Simulation summary

Compound; Symmetry; Theory; Result
C₁₆H₁₄Cu₂I₂N₄S₂; P2₁/c, #14; r2SCAN+rVV10; "per-atom electron population of the occupied H(1s) states 0.6; centroid of the occupied H 1s PDOS (E_VBM = 0) -6.90 eV; per-atom electron population of the occupied S(3p) states 3.9; centroid of the occupied S 3p PDOS (E_VBM = 0) -4.00 eV; per-atom electron population of the occupied I(5p) states 5.5; centroid of the occupied I 5p PDOS (E_VBM = 0) -2.70 eV"
Sr₂Pd₄Ga₃Ge; P-4m2, #115; DFT (r2SCAN); calculated energy gap 0.00 eV